[TM] Ca3HfTi2Ir3Ga3 in Imm2 (remark: doubtful: it includes the strain energy of another functional's geometry): enthalpy of mixing ΔH_mix from the F-43m end members CaTiIrGa and CaHfIrGa = -0.459 meV atom⁻¹